With r2SCAN, we obtain for B on Ga's site next to a vacancy of Ga in wurtzite GaN (space group P63mc) (charge -1, C1 symmetry, local vibrational mode: the 5th highest of 6 found about its light atoms, in a phonon gap) a mode kinetic energy fraction on the defect B of 0.23, a normalized kinetic energy distribution (KED) weight in the mode for a neighboring N atom 1.59 Å away from the defect's B of 0.21, a normalized kinetic energy distribution (KED) weight in the mode for a neighboring N atom 1.68 Å away from the defect's B of 0.14, a normalized kinetic energy distribution (KED) weight in the mode for a neighboring N atom 1.64 Å away from the defect's B of 0.11, a normalized kinetic energy distribution (KED) weight in the mode for a neighboring N atom 1.66 Å away from the defect's B of 0.10 and an angle between the c axis and the displacement of the defect B atom of 40 °.

Calculations on Ca on Ga's site next to a vacancy of Ga in beta-Ga2O3 (space group C2/m) (on the Ga site with 4 O neighbours at a mean 1.84 Å and the Ga site with 6 O neighbours at a mean 2.00 Å, net spin 0 μB at charge -2 and 1 μB at charge -3, in a metastable form at charge -2) with HISS (remark: one charge is never the lowest (negative U); may be a broken-symmetry spin state; the pair isn't bound at some charges; an unsure charge correction) yield a total mass-weighted distortion ΔQ (-2/-3) of 2.62 amu^½ Å and a maximum ionic displacement between the -2 and -3 charge states of 0.15 Å.

Calculations on the reaction GeH3CH3(g) → GeH2CH3* + H* (dissociative adsorption) at neighbouring atoms of two dimers in one row (bare Ge and bare Ge) on 2×1-reconstructed clean Ge(001) (2.56 nm² simulation cell) with RPBE//r²SCAN+rVV10 (remark: not checked against measurements) yield a reactant adsorption energy (negative if bound) of 0.17 eV and a product energy referenced to the separated reactants of -0.76 eV.

Calculations on vacancy-mediated Ca diffusion in MoC (space group P-6m2) (at a Mo lattice site with a paired Mo vacancy, rich limits bounded by the pure elements or by spontaneously forming vacancies, no competing compounds included) with PBEsol on r²SCAN geometries (remark: the same calculation in r2SCAN missed its lab check; diffusion in real samples may be far faster) yield an Ea for diffusion, equilibrium cv, Mo-rich of 8.75 eV and an Ea for diffusion, equilibrium cv, C-rich of 8.30 eV.